Simulation summary

NiCrAlO₄ (Imma, no. 74) / r2SCAN / maximum local spin moment 2.860 μB
VZrS₂Te₂ (P6̄m2, no. 187) / HSE06 / maximum local spin moment 1.359 μB
TaV₃O₈ (Cmmm, no. 65), -0.8% (100) biaxial strain / PBEsol / maximum local spin moment 1.360 μB / total energy per atom referenced to zero strain 2.724 meV atom⁻¹ / avg. in-plane stress (+ = tension) -5.093 GPa
NaCrSe₂ (C2/m, no. 12) / HSE03 (remark: not the ground state) / maximum local spin moment 3.175 μB; vs measured: NaCrSe2 (R-3m): ordered moment 2.36 μB (for Cr, powder neutron diffraction)
SrCu₂B₂O₆ (I4/mcm, no. 140) / PBEsol0 (remark: not the ground state) / maximum local spin moment 0.696 μB
La₂FeAlO₆ (Fm3̄m, no. 225), under an applied pressure of 6 GPa / PBE+U / maximum local spin moment 4.304 μB
Gd₃CuGeS₇ (P6₃, no. 173) / PBE+U / maximum local spin moment 6.860 μB
rhombohedral BiFeO₃, +1.2% (0001) biaxial strain / PBEsol / maximum local spin moment 3.627 μB / total energy per atom referenced to zero strain 3.045 meV atom⁻¹ / avg. in-plane stress (+ = tension) 3.600 GPa; vs measured: unstrained BiFeO3 (R3c): ordered moment 3.75 μB (for Fe)